Within r²SCAN with spin–orbit coupling, electron carriers in Au$_{2}$CaO$_{4}$ (I4$_{1}$/a, No. 88) is found to have a Seebeck coefficient at 300 K and a carrier concentration of 1e+18 cm⁻³ of -629 uV/K, a Seebeck coefficient at 300 K and a carrier concentration of 1e+19 cm⁻³ of -431 uV/K, a Seebeck coefficient at 300 K and a carrier concentration of 1e+20 cm⁻³ of -237 uV/K and a Seebeck coefficient at 300 K and a carrier concentration of 1e+21 cm⁻³ of -75 uV/K.
Electrons in Li2BaMg(PO4)2 (P-3) was studied in HSE06 with spin–orbit coupling, where its Seebeck coefficient at 300 K and a carrier concentration of 1e+18 cm⁻³ equals -400 uV/K, its Seebeck coefficient at 300 K and a carrier concentration of 1e+19 cm⁻³ equals -210 uV/K, its Seebeck coefficient at 300 K and a carrier concentration of 1e+20 cm⁻³ equals -76 uV/K and its Seebeck coefficient at 300 K and a carrier concentration of 1e+21 cm⁻³ equals -60 uV/K.